Simulation summary

| Crystal | Symmetry | Case | Method | Result |
|---|---|---|---|---|
| beta-SnSe | Cmcm | Sn 3d core level, reference: white tin, in space group 141 | r2SCAN | E$_{B}$ referred to the valence-band maximum (VBM) 485.63 eV; XPS chemical shift 0.73 eV; initial-state contribution to the core-level shift 0.07 eV; core-hole screening contribution to the binding energy shift 0.66 eV |
| cubic Y$_{4}$C$_{3}$ | I$\bar{4}$3d | C 1s XPS peak | HSE06 | E$_{B}$ referred to the valence-band maximum (VBM) 280.77 eV |
| monoclinic calcium molybdate | C2/m | Mo 3d5/2 XPS peak | HSE06 | E$_{B}$ referred to the valence-band maximum (VBM) 228.30 eV |
| cubic ordered Cd$_{0.125}$Zn$_{0.875}$Se | F$\bar{4}$3m | Zn 2p3/2 XPS peak | HSE06 | E$_{B}$ referred to the valence-band maximum (VBM) 1018.23 eV |
| wurtzite BeO | P63mc | O 1s core level, reference: IrO2, in space group 136 | r2SCAN | E$_{B}$ referred to the valence-band maximum (VBM) 528.83 eV; XPS chemical shift -1.17 eV; initial-state contribution to the core-level shift -4.17 eV; core-hole screening contribution to the binding energy shift 3.00 eV |
| tetragonal SrAg$_{2}$P$_{4}$O$_{12}$ | P4/nbm | Ag 3d XPS peak, reference: silver, in space group 225 | r2SCAN | E$_{B}$ referred to the valence-band maximum (VBM) 367.10 eV; XPS chemical shift -1.20 eV; initial-state contribution to the core-level shift -3.54 eV; core-hole screening contribution to the binding energy shift 2.34 eV |
| tetragonal ordered Hg$_{0.75}$Cd$_{0.25}$S | I$\bar{4}$2m | S 2p XPS peak, reference: 2H-TaS2, in space group 194 | r2SCAN | E$_{B}$ referred to the valence-band maximum (VBM) 160.85 eV; XPS chemical shift 0.04 eV; initial-state contribution to the core-level shift -0.04 eV; core-hole screening contribution to the binding energy shift 0.08 eV |
| orthorhombic La$_{3}$AlS$_{6}$ | Cmc2$_{1}$ | S 2p3/2 XPS peak | HSE06 | E$_{B}$ referred to the valence-band maximum (VBM) 159.64 eV |
| brookite TiO2 | Pbca | O 1s core level, reference: IrO2, in space group 136 | r2SCAN | E$_{B}$ referred to the valence-band maximum (VBM) 527.70 eV; XPS chemical shift -2.30 eV; initial-state contribution to the core-level shift -3.31 eV; core-hole screening contribution to the binding energy shift 1.01 eV |
| Ba2PdF6 | Cmce | F 1s core level | HSE06 | E$_{B}$ referred to the valence-band maximum (VBM) 681.15 eV |
| monoclinic palladium nitrate | P2$_{1}$/c | O 1s XPS peak, reference: IrO2, in space group 136 | r2SCAN | E$_{B}$ referred to the valence-band maximum (VBM) 531.71 eV; XPS chemical shift 1.71 eV; initial-state contribution to the core-level shift -0.30 eV; core-hole screening contribution to the binding energy shift 2.02 eV |
| Ba2CuSi2O7 | P-421m | Cu 2p3/2 core level | HSE06 | E$_{B}$ referred to the valence-band maximum (VBM) 928.76 eV |